Calculated properties

- zinc-blende GaAs [F-43m], As on Ga's site next to Ga on As's site, charge -1, spin 1/2, about C3v symmetry, nucleus: As with 3 Ga at 2.46 Å and 1 As at 2.52 Å, with the most spin, mean of 3 alike: HSE06 (remark: this charge is never the stable one) eQV_zz/h at the ⁷⁵As nucleus 89.6 MHz, quadrupole asymmetry parameter 0.17, integrated spin magnetization in the atom's Voronoi volume 0.150 electrons, atomic s spin population ρ_s (PAW sphere) 0.012 electrons, p-orbital spin population in the atom's PAW sphere 0.067 electrons, d contribution to the site's PAW-sphere spin magnetisation 0.001 electrons